Calculated properties

Cu2ZnB2O6 in P21/c by r2SCAN+U -> net magnetization 0.0 μB per atom
ordered Sr0.8Ca0.2 in R-3m by r2SCAN meta-GGA -> net magnetization 0.1 μB per atom